Calculated properties

According to PBE0-D3(BJ)//ωB97X-D3(BJ), the gas-phase ion-pair formation e⁻ + Se2 → Se⁺ + Se⁻ + e⁻ (parent molecule: diselenium) (remark: not checked against measurements) has an Eth (thermochemical, 0 K) of 11.24 eV.